Simulation summary

Task: estimate the DFT-HSE06 result for La on Hf's site in HfO2 (space group Pca21) (net spin 2 μB at charge +1 and 1 μB at charge 0, in a metastable form at charge 0) (remark: the same atoms are lower as another defect; from an extrapolated curve; such values missed their lab check).
Answer: Franck–Condon relaxation energy in charge state +1 after a vertical transition from charge state 0 1.05 eV and Huang–Rhys factor in charge state +1, starting from the geometry of charge state 0 30